Calculated properties

r2SCAN+rVV10 predicts that an unsupported (001) nanosheet comprising 6 cationic layers of t-ZrO$_2$ (P42/nmc) (indexed on a 3.6 × 3.6 × 5.2 Å cell, with 3 H2O taken up on each face per 26 Å² cell) (remark: not checked against measurements; the film left that phase as it relaxed, and what it became depends on the search) has an excess stress per surface in the direction of the 5.08 Å cell edge (positive values tensile) of -3.16 N/m, an excess in-plane normal force per unit width per face perpendicular to the 5.08 Å cell edge (positive in tension) of -2.53 N/m and a magnitude of the excess stress σ$_{xy}$ per face (x along the 5.08 Å cell edge) of 1.18 N/m.